First-principles data

At the r²SCAN+rVV10 level, the band of the rock of CH2 bonded to C and N (mixed with the rock of CH3 bonded to C; one mode per cell) at the reacting site before the step O-Hf(NEtMe)(OH)2* + H2O → O-Hf(OH)3* + HNEtMe (earlier: Hf(NEtMe)4 binds at O-H and loses NEtMe as HNEtMe, then H2O replaces the grafted group's NEtMe with OH, releasing HNEtMe (twice)) on hydroxylated α-cristobalite SiO2(101) (single silanols, 4.9 OH/nm²) (computational cell 1.6 nm² in area) shows a share of the named motion in the band of 46 %.

At the r²SCAN+rVV10 level, the band of the bend of CH bonded to two C and Ru (mixed with the C-C stretch of CH2 bonded to two C; the 4th highest in wavenumber of 7 such; one mode per cell) at the reacting site after the step Ru(chd)(CO)3 → Ru(chd)(CO)2* + CO (chd = 1,3-cyclohexadiene) on (0001) surface of β-Si3N4 bearing 6.0 NH2 and 6.0 NH per square nanometer (computational cell 1.5 nm² in area) (remark: the product may have lower forms) shows a share of the named motion in the band of 53 %.

At the r²SCAN+rVV10 level, the band of the in-plane vibration of H bonded to three Ru (mixed with the up-and-down vibration of H bonded to three Ru; the higher in wavenumber of 2 such; 3 modes per cell) at the reacting site before the step SiH2* → SiH* + H* (earlier: SiH4 dissociates at its bond to H, then the fragment gives H to the face) on pristine Ru(0001) (computational cell 1.0 nm² in area) (remark: one H had left the Si atom beforehand, which the equation doesn't show) shows a share of the named motion in the band of 76 %.

According to r²SCAN+rVV10, the band of the rock of CH2 bonded to C and Ir (mixed with the skeletal bend at C bonded to three C and Ru; one mode per cell) at the reacting site after the step Ru(EtCp)2 → C14H17Ru* + H* (Ru(EtCp)2 dissociates at a C-H bond of an ethyl's CH3) on Ir(111) covered by a quarter monolayer of fcc-hollow O in a (2×2) structure (computational cell 1.0 nm² in area) (remark: the product may have lower forms) has a share of the named motion in the band of 46 %.

According to r²SCAN+rVV10, the band of the rock of SiH2 bonded to two O (mixed with the skeletal bend at SiH2 bonded to two O; one mode per cell) at the reacting site after the step O-H* + O-SiH3* → (O)2SiH2* + H2 (earlier: SiH3(NiPr2) binds at O-H and loses NiPr2 as HNiPr2) on amorphous InGaZnO4 surface with 6.9 OH groups per nm² (computational cell 1.2 nm² in area) (remark: one small patch, and a learned potential made the glass; the product may have lower forms) has a share of the named motion in the band of 47 %.

According to r²SCAN+rVV10, the band of the skeletal bend at C bonded to two C and N (mixed with the skeletal bend at CH bonded to two C; skeletal bend at Hf bonded to N and six O; the 3rd highest in wavenumber of 3 such; one mode per cell) at the reacting site after the step OH* + aniline → NHPh* + H2O on OH-covered monoclinic HfO2(-111) (2.3 terminal OH nm⁻², 2.3 bridging OH nm⁻²) (computational cell 1.3 nm² in area) (remark: the product may have lower forms) has a share of the named motion in the band of 40 %.

According to r²SCAN+rVV10, the band of the wag of NH2 bonded to Si (mixed with the bend of SiH bonded to three Si; the higher in wavenumber of 2 such; one mode per cell) at the reacting site after the step N-H* + SiMe3(NMe2) → N-SiMe3* + HNMe2 on Si(100)-(2×1), with one NH2 and one H on each dimer, and every NH2 on the same side of the row (1.2 nm² cell) (remark: the product may have lower forms) has a share of the named motion in the band of 46 %.